Within self-consistent phonons (a learned potential corrected by r²SCAN, on DFT's structure as the potential relaxed it when warm), tetragonal BiCa₂F [P4/nmm, No. 129] (temperature: 300) is found to have a degree of anharmonicity σ at 300 K from SCPH with a machine-learned potential corrected to r2SCAN, neglecting zero-point vibrations of 0.46.